r2SCAN+rVV10 in VASP predicts that atomic F adsorbed on Si(111), with one F on each top Si atom (θ = 0.87 nm⁻²) (remark: not checked against measurements; an idealized termination; a bond of the surface opens) has a binding energy to the surface (negative if bound) of -3.51 eV and an adsorption energy referenced to half a gas-phase F2 molecule of -2.66 eV.

PBEsol ΔSCF on HSE06 geometries gives a Ga atom (bonded to 4 N at 1.94 to 1.97 Å; 5.8 Å into the Al0.25Ga0.75N from the interface at the metal face (0001) of Al0.25Ga0.75N) in a stack of Si3N4 on the polar faces of Al0.25Ga0.75N (remark: atoms' shifts narrowly missed their lab check; one small model of the interface) a Ga 2p core-level shift with respect to the mean binding energy in the Al0.25Ga0.75N interior of 0.00 eV, a gallium 2p binding energy shift excluding final-state effects, measured from the average line inside the Al0.25Ga0.75N of 0.00 eV and an electronic relaxation contribution to the Ga 2p BE shift from the average over interior gallium atoms of the Al0.25Ga0.75N of 0.00 eV.

LAK + Boltzmann transport with a constant mean free path gives BaNi12B6 (barium nickel boride) (R-3m, No. 166) (geometry optimized at the r²SCAN level) (remark: the same calculation in r2SCAN missed its lab check) an effective carrier density derived from the magnitude of the averaged Hall coefficient at 295 K of 7.17 ×10²² cm⁻³ and a Hall-effect mobility at 295 K per nm of carrier mean free path of 0.552 cm²/(V s).

r2SCAN+rVV10 predicts that ZrCp2Me2 adsorbed on bare Cu(111) (intact molecule, surface coverage 1.14 nm^-2) (remark: this method missed its lab check) has a binding energy to the surface (negative if bound) of -0.95 eV.

LAK on r2SCAN geometries predicts that an O atom (bonded to 1 In, 1 Ga and 2 Zn; 2.90 Å from the defect) at interstitial H (charge +1; as a hydroxyl; nearest metals Zn at 2.3 Å, Zn at 2.4 Å, Zn at 2.5 Å, In at 2.5 Å and In at 2.7 Å) in amorphous InGaZnO4 (remark: such values missed their lab check; a learned potential made the glass) has a C_Q(¹⁷O) of -2.73 MHz.

DFT (r2SCAN) gives SiO2 (P3_121, No. 152) (alpha-quartz form, [0001] tensile test, cell otherwise relaxed) a strain energy at 13.8% tensile strain of 73.0 meV per atom, a strain energy at 15% tensile strain of 88.1 meV per atom, a strain energy at 17.5% tensile strain of 123.5 meV per atom, a strain energy at 20% tensile strain of 166.3 meV per atom, a strain energy at 22.5% tensile strain of 216.8 meV per atom and a strain energy at 25% tensile strain of 275.1 meV per atom.

harmonic transition-state theory on optB88-vdW//rev-vdW-DF2 gives the bond-breaking step HCOOH* → CHOH* + O* on chlorine-precovered rhodium (111), 6.0 Cl nm⁻² (A = 1.01 nm²) (remark: the same calculation in rev-vdW-DF2 missed its lab check on clean surfaces' barriers) a log10 kf(200 °C) in s⁻¹ of -4.2, a log10 kf(300 °C) in s⁻¹ of -1.4, a log10 kf(400 °C) in s⁻¹ of 0.6, a log10 kb (s⁻¹ per site, unit coverages) at 300 °C of 5.8 and a log10 of the reactive sticking probability at 300 °C, assuming no blocking by the layer of -11.7.

PBEsol ΔSCF on r2SCAN+rVV10 geometries gives an In atom (bonded to N and 2 C) of gaseous (bis(trimethylsilyl)amido)diethylindium (InEt2(hmds)) (molecule in isolation) (remark: its lab check passed, but lacked some of these elements; its calibration, in a metal, may not carry over) an In 3d5/2 ionization potential (IP, relative to vacuum, aligned to one experimental line) of 450.21 eV.

PBEsol (partly with r2SCAN force constants) + T-matrix and Boltzmann transport gives substitutional Fe on the Ga site (Fe_Ga) in beta-Ga2O3 (octahedral Ga site, neutral charge state, 5 unpaired electrons, defect concentration 1 × 10²⁰ cm⁻³, directionally averaged) (remark: the same calculation in r2SCAN missed its lab check; leaves out scattering by the defect's spin or reorientation; the change in the bonds probably reaches beyond the atoms calculated) a LTC at 300 K with the defect modelled solely by its mass difference ΔM of 16.9 W/(m K) and a κL (300 K, defect IFC perturbation only) of 16.7 W/(m K).

ωB97M(2)//PBE0-D3(BJ) gives the gas-phase reaction Pt(hfac)2 → Pt(hfac) + hfac (hfac: hexafluoroacetylacetonato) (remark: not checked against measurements) a BDE_298 of 491.7 kJ mol⁻¹.

r2SCAN+rVV10 gives polar orthorhombic (Pca21) ZrO2 with Y on 6.25% of the cation sites and Nb on 6.25% of the cation sites ((001) layer under equibiaxial strain of 0%, one Zr28Y2Nb2O64 special quasi-random cell, domain-wall-free polarization reversal through the tetragonal phase) a mean anion shift relative to the cation sublattice of 0.568 angstrom and a Z* of an anion averaged over its travel of -1.98 e.

rev-vdW-DF2 gives *CH3NC(CH3)O → *CH3C(O)NCH2 + *H over Ni(111) (remark: this method missed its lab check) an activation energy from the adsorbed reactant of 0.67 eV.